Simulation summary

We ran HSE12s on monoclinic MgZn4Se3Te2 [Cm, No. 8] and found that its calculated smallest direct gap is 2.322 eV.

We ran DFT-PBEsol on tetragonal TiCoAl2 [P4/mmm, No. 123] and found that its net moment is 0.08 μB per atom.